RbLaMo2O8 [P4/nnc] (at 600 K) was studied in r2SCAN, where its cubic-to-harmonic force ratio in percent at classical thermal displacements equals 21, its four-phonon scattering as a percentage of all scattering of heat-carrying phonons equals 16 and its tunnelling contribution as a percentage of thermal conductivity equals 38.
Within r²SCAN+rVV10, BeCu₂GeTe₄ [I4̄] (600 K) is found to have a cubic-to-harmonic force ratio in percent at classical thermal displacements of 29, a four-phonon scattering as a percentage of all scattering of heat-carrying phonons of 23 and a tunnelling contribution as a percentage of thermal conductivity of 2.
Within r2SCAN, copper zinc silicon selenide [I4̄2m] (600 K) is found to have a cubic-to-harmonic force ratio in percent at classical thermal displacements of 29, a four-phonon scattering as a percentage of all scattering of heat-carrying phonons of 24 and a tunnelling contribution as a percentage of thermal conductivity of 7.
Within r²SCAN+U, NiBa₄SbO₈ [Cmmm] (600 K) is found to have a cubic-to-harmonic force ratio in percent at classical thermal displacements of 23, a four-phonon scattering as a percentage of all scattering of heat-carrying phonons of 10 and a tunnelling contribution as a percentage of thermal conductivity of 16.
the Rh-In compound RhIn₃ [P4₂/mnm] (300 K) was studied in r2SCAN, where its cubic-to-harmonic force ratio in percent at classical thermal displacements equals 19, its four-phonon scattering as a percentage of all scattering of heat-carrying phonons equals 18 and its tunnelling contribution as a percentage of thermal conductivity equals 23.
Within r2SCAN, Mn2GeS4 [Pnma] (at 300 K) is found to have a cubic-to-harmonic force ratio in percent at classical thermal displacements of 19, a four-phonon scattering as a percentage of all scattering of heat-carrying phonons of 9 and a tunnelling contribution as a percentage of thermal conductivity of 12.
Within r2SCAN, Ga4Al2O9 [P-3c1] (at 600 K) is found to have a cubic-to-harmonic force ratio in percent at classical thermal displacements of 17, a four-phonon scattering as a percentage of all scattering of heat-carrying phonons of 8 and a tunnelling contribution as a percentage of thermal conductivity of 17.
Ga₂CaSe₂S₂ [Cccm] (300 K) was studied in r2SCAN, where its cubic-to-harmonic force ratio in percent at classical thermal displacements equals 17, its four-phonon scattering as a percentage of all scattering of heat-carrying phonons equals 19 and its tunnelling contribution as a percentage of thermal conductivity equals 12.
CoAuS2 [R-3m] (at 300 K) was studied in r2SCAN, where its cubic-to-harmonic force ratio in percent at classical thermal displacements equals 14, its four-phonon scattering as a percentage of all scattering of heat-carrying phonons equals 17 and its tunnelling contribution as a percentage of thermal conductivity equals 0.00.
barium hexatitanate [P1̄] (300 K) was studied in r2SCAN, where its cubic-to-harmonic force ratio in percent at classical thermal displacements equals 14, its four-phonon scattering as a percentage of all scattering of heat-carrying phonons equals 5 and its tunnelling contribution as a percentage of thermal conductivity equals 36.
Within r2SCAN, disodium trititanate [P2₁/m] (300 K) is found to have a cubic-to-harmonic force ratio in percent at classical thermal displacements of 15, a four-phonon scattering as a percentage of all scattering of heat-carrying phonons of 21 and a tunnelling contribution as a percentage of thermal conductivity of 39.
Ge₂B₂O₅ [P1] (600 K) was studied in r2SCAN, where its cubic-to-harmonic force ratio in percent at classical thermal displacements equals 17, its four-phonon scattering as a percentage of all scattering of heat-carrying phonons equals 17 and its tunnelling contribution as a percentage of thermal conductivity equals 38.
Hf₂N₂Se [P3̄m1] (600 K) was studied in r2SCAN, where its cubic-to-harmonic force ratio in percent at classical thermal displacements equals 18, its four-phonon scattering as a percentage of all scattering of heat-carrying phonons equals 17 and its tunnelling contribution as a percentage of thermal conductivity equals 2.
GaNaGe₂O₆ pyroxene (300 K) was studied in r2SCAN, where its cubic-to-harmonic force ratio in percent at classical thermal displacements equals 15, its four-phonon scattering as a percentage of all scattering of heat-carrying phonons equals 15 and its tunnelling contribution as a percentage of thermal conductivity equals 15.
Sr₂CuAs₂O₈ [C2/m] (300 K) was studied in r2SCAN, where its cubic-to-harmonic force ratio in percent at classical thermal displacements equals 16, its four-phonon scattering as a percentage of all scattering of heat-carrying phonons equals 19 and its tunnelling contribution as a percentage of thermal conductivity equals 18.
Within r2SCAN, nadorite (PbSbO₂Cl) (300 K) is found to have a cubic-to-harmonic force ratio in percent at classical thermal displacements of 15, a four-phonon scattering as a percentage of all scattering of heat-carrying phonons of 12 and a tunnelling contribution as a percentage of thermal conductivity of 14.